Crystal & Symmetry & Theory & Calculated E_gap [eV] & experimental value \\
\hline
chalcopyrite LiInSe2 & I-42d, tetragonal & DFT-HSE06 & 2.63 & LiInSe2 (orthorhombic, Pna21): band gap = 2.86 eV (direct) \\